Q: What does rev-vdW-DF2 give for SiHCl₂ adsorbate on the Si-terminated (011) surface of IrSi (axis setting b < a < c) precovered with 19.1 Ir atoms per nm² (lateral cell area: 1.57 nm²) (remark: an adsorbed state may be short-lived)?
A: The d_min(Cl–Ir), adsorbate Cl to surface Ir is 2.73 Å, the d_min(Si–Ir), adsorbate Si to surface Ir is 2.27 Å, the Cl–Si bond length in the adsorbate is 2.14 Å and the Si–H bond length in the adsorbate is 1.49 Å.